CrTi<sub>3</sub>N<sub>4</sub> in No. 47, point defect Mn<sub>Ti</sub> (site 2 of 2), 1 in 12
functional: r²SCAN+rVV10
substitution energy: 2.51 eV